{"formula": "Al3PAs2", "sg": "I-4m2", "xc": "r²SCAN", "calculated lowest direct band-gap energy E_dir [eV]": 2.187}
{"formula": "CoAsS", "sg": "P213", "xc": "HSE06", "calculated lowest direct band-gap energy E_dir [eV]": 1.999}